Computed values

| Compound | Theory | Remark | Result |
|---|---|---|---|
| monoclinic As₂Se₃(010) covered by NiAs-type RhTe(101̄1) | r2SCAN+rVV10 | this method failed a lab check: work of separation | ideal work of separation 0.58 J m-2 |
| orthorhombic BaAu₂P₄(001) covered by hexagonal SrCuAs(101̄0) | r2SCAN+rVV10 | - | ideal work of separation 1.20 J m-2; interfacial dipole energy -0.78 eV |